SnTe3 [P4/nmm]
functional: DFT-LDA
remark: doubtful: it includes the strain energy of another functional's geometry
formation energy from the elements: -0.1 eV atom⁻¹

Sc10Sb3As5Te2 [Amm2]
functional: r²SCAN
formation energy from the elements: -1.4 eV atom⁻¹